Task: estimate the PET-OMat-S (machine-learned potential) result for AuPrSi (space group P6$_3$mc) (remark: doubtful).
Answer: bulk modulus B$_0$ 88 GPa

Task: estimate the MACE-MPA-0 (machine-learned potential) result for NiSi$_3$Ta$_8$ (space group P422).
Answer: bulk modulus B$_0$ 237 GPa

Task: estimate the HSE06+D3(BJ) result for AlGaTe$_3$ (space group Cmc2$_1$).
Answer: bulk modulus B$_0$ 39 GPa

Q: What does PET-OMAD-S (machine-learned potential) give for CuInY (space group P6$_3$/mmc)?
A: The bulk modulus B$_0$ is 73 GPa.

Q: What does MACE-MPA-0 (machine-learned potential) give for LaSbSn$_2$ (space group P4/mmm)?
A: The bulk modulus B$_0$ is 56 GPa.

Q: What does DFT (PBEsol) give for Cd$_2$InLiTe$_4$ (space group I$\bar{4}$2m)?
A: The bulk modulus B$_0$ is 32 GPa.

Task: estimate the DFT (PBEsol) result for B$_4$MoV (space group Immm).
Answer: bulk modulus B$_0$ 312 GPa

Task: estimate the DFT (PBEsol) result for NbTi2Ru (space group P4/mmm).
Answer: bulk modulus B$_0$ 177 GPa

Task: estimate the hybrid DFT (HSE06) result for Cr$_2$MnTi (space group F$\bar{4}$3m).
Answer: bulk modulus B$_0$ 241 GPa

Task: estimate the rVV10 result for Sn3S2Se2Te2 (space group P3m1).
Answer: bulk modulus B$_0$ 31 GPa

Q: What does EAM (force field) give for AgNi$_2$Pt$_3$ (space group P4/mmm)?
A: The bulk modulus B$_0$ is 187 GPa.

Task: estimate the PET-MAD-S 1.6 (machine-learned potential) result for TiMoCu (space group P4/nmm).
Answer: bulk modulus B$_0$ 152 GPa

Task: estimate the DFT (r2SCAN) result for Ga5As4Sb (space group I-4m2).
Answer: bulk modulus B$_0$ 68 GPa

Q: What does DFT (PBEsol) give for SeSiY$_2$ (space group P4/mmm)?
A: The bulk modulus B$_0$ is 79 GPa.

Task: estimate the hybrid DFT (HSE06) result for Al$_3$Pt$_5$ (space group Cmmm).
Answer: bulk modulus B$_0$ 222 GPa

Task: estimate the hybrid DFT (HSE06) result for AlLaSn (space group P6$_3$/mmc).
Answer: bulk modulus B$_0$ 66 GPa